First-principles data

Lu1 Ni4 Si4 Y1 (C2/m), +1.5% biaxial strain parallel to (001); DFT-PBEsol; DOS within ~0.2 eV of E_F 0.626 states/eV per atom; strain energy 5.645 meV atom⁻¹; direction-averaged in-plane stress σ_ip (positive for tension) 4.165 GPa
Cu1 F6 Sn1 (R-3); DFT-PBEsol; DOS within ~0.2 eV of E_F 0.523 states/eV per atom; electron spin polarization in an energy window around E_F -100 %; maximum site-projected spin moment 0.773 μ_B
Al1 B1 N1 P1 (Cm), +1% [001] uniaxial strain; DFT (r2SCAN); DOS within ~0.2 eV of E_F 0.054 states/eV per atom; strain energy 0.926 meV atom⁻¹; stress along the uniaxial loading direction (positive for tension) 2.347 GPa
B6 Th1 (Pm-3m); DFT-PBEsol; DOS within ~0.2 eV of E_F 0.226 states/eV per atom
Au3 In2 (P-3m1); DFT-PBE; DOS within ~0.2 eV of E_F 0.266 states/eV per atom
Fe6 Ni1 Pt1 (P4/mmm); PBE+rVV10L; DOS within ~0.2 eV of E_F 0.920 states/eV per atom; electron spin polarization in an energy window around E_F -62.03 %; maximum site-projected spin moment 2.774 μ_B
C1 Pb1 Si1 Sn1 (R3m), with the lattice vectors of GeSiCSn; DFT-PBE; DOS within ~0.2 eV of E_F 0.281 states/eV per atom
Ge1 Hf1 (Fm-3m); SCAN; DOS within ~0.2 eV of E_F 0.245 states/eV per atom; average electron speed at the Fermi level 5.059 10⁵ m/s
Co3 Mg1 O4 (Pmm2), P = 10 GPa; r2SCAN+rVV10; DOS within ~0.2 eV of E_F 0.323 states/eV per atom; electron spin polarization in an energy window around E_F -68.24 %; maximum site-projected spin moment 2.623 μ_B
C1 Ti1 (P3m1); rVV10; DOS within ~0.2 eV of E_F 0.520 states/eV per atom
Ni3 Ru1 Si4 (Pm), +1% biaxial strain parallel to (001); RPBE; DOS within ~0.2 eV of E_F 0.237 states/eV per atom
Mo5 Ta1 (Cmmm); DFT-PBE (remark: doubtful: the average over energy may be far from the value at the Fermi level itself, and can even change the other way); DOS within ~0.2 eV of E_F 0.537 states/eV per atom
Ag1 Br6 Cs2 P1 (P4/mmm), with the lattice vectors of Cs2AuPBr6; WC; DOS within ~0.2 eV of E_F 0.144 states/eV per atom
Nb1 O6 Pb2 Zr1 (Fm-3m); DFT (LDA); DOS within ~0.2 eV of E_F 0.393 states/eV per atom
CdAs (P63mc); LAK; DOS within ~0.2 eV of E_F 0.519 states/eV per atom; average electron speed at the Fermi level 6.427 10⁵ m/s
Ni3 Ru7 (Amm2), +1.6% biaxial strain parallel to (100); DFT-PBEsol; DOS within ~0.2 eV of E_F 1.209 states/eV per atom